First-principles data

- Hf2ZrTiO8 (space group I-4), -2.4% biaxial strain in the (100) plane: r2SCAN+D3(BJ) hole effective mass (harmonic mean over directions) 1.654 m_0, strain energy per atom 16.53 meV per atom, mean biaxial stress (tension positive) -11.07 GPa
- LaIn$_2$N$_3$ (space group P$\bar{3}$m1): PBE (remark: doubtful: the gap is so narrow that the bands may be inverted) hole effective mass (harmonic mean over directions) 0.657 m_0
- spinel CdRh$_2$O$_4$: PBEsol hole effective mass (harmonic mean over directions) 2.416 m_0
- beta-Si3N4 (space group P63/m), +0.75% biaxial strain in the (0001) plane: GFN1-xTB (tight binding) hole effective mass (harmonic mean over directions) 1.744 m_0, strain energy per atom 1.634 meV per atom, mean biaxial stress (tension positive) 3.050 GPa
- HfSi$_5$N$_8$ (space group Pm): PBE hole effective mass (harmonic mean over directions) 1.123 m_0
- MgZnW$_2$O$_8$ (space group P2), (001) biaxial strain, ε$_∥$ = +3%, ε$_⊥$ = 0: PBE hole effective mass (harmonic mean over directions) 2.675 m_0, strain energy per atom 15.05 meV per atom, mean biaxial stress (tension positive) 6.635 GPa
- Cs2TaNbO6 (space group Pmm2), -2.4% biaxial strain in the (001) plane: WC (remark: doubtful) hole effective mass (harmonic mean over directions) 1.520 m_0
- In$_2$ClBr, freestanding sheet: PBE hole effective mass (harmonic mean over directions) 0.448 m_0
- SrPbHf$_2$O$_6$ (space group Fm$\bar{3}$m), constrained to the SrCaHf$_2$O$_6$ lattice: PBEsol (remark: doubtful) hole effective mass (harmonic mean over directions) 1.436 m_0
- InAl$_7$N$_8$ (space group P3m1): PBE hole effective mass (harmonic mean over directions) 0.811 m_0
- ScInN$_2$ (space group R$\bar{3}$m): r2SCAN hole effective mass (harmonic mean over directions) 0.426 m_0, G$_{VRH}$ 126.2 GPa, Young's modulus (Voigt–Reuss–Hill average) 312.8 GPa, C$_{11}$ 394.9 GPa, C$_{12}$ 113.1 GPa
- Al$_2$PAs (space group R3m), -1.5% axial strain in the [0001] direction: r2SCAN+D4 hole effective mass (harmonic mean over directions) 0.313 m_0, strain energy per atom 2.327 meV per atom, tension-positive uniaxial stress -2.297 GPa
- La$_4$LuSc$_3$O$_{12}$ (space group P$\bar{1}$), [010]–[100] shear strain: +4.5%: mBJ (remark: doubtful) hole effective mass (harmonic mean over directions) 1.905 m_0
- In$_5$Sc$_3$N$_8$ (space group P$\bar{4}$2m): LDA hole effective mass (harmonic mean over directions) 1.313 m_0
- BAlAsSb (space group R3m): r2SCAN hole effective mass (harmonic mean over directions) 0.207 m_0
- LaScO3 (space group P3m1), at 4.5 GPa: r2SCAN (remark: doubtful) hole effective mass (harmonic mean over directions) 2.094 m_0